Computed values

- AuCu2Zn5 (space group No. 69): DFT-r2SCAN n(Cu 3d) per atom summed over filled states 9.8, centre of gravity of the occupied Cu 3d states with respect to the Fermi energy -3.46 eV, n(Au 5d) per atom summed over filled states 9.8, centre of gravity of the occupied Au 5d states with respect to the Fermi energy -5.57 eV, n(Zn 3d) per atom summed over filled states 10, centre of gravity of the occupied Zn 3d states with respect to the Fermi energy -7.98 eV
- ScMgSn2 (space group P4/mmm): DFT-r2SCAN n(Sc 3d) per atom summed over filled states 2.1, centre of gravity of the occupied Sc 3d states with respect to the Fermi energy -1.94 eV, n(Sn 5s) per atom summed over filled states 1.6, centre of gravity of the occupied Sn 5s states with respect to the Fermi energy -7.59 eV, n(Sn 5p) per atom summed over filled states 3.1, centre of gravity of the occupied Sn 5p states with respect to the Fermi energy -3.16 eV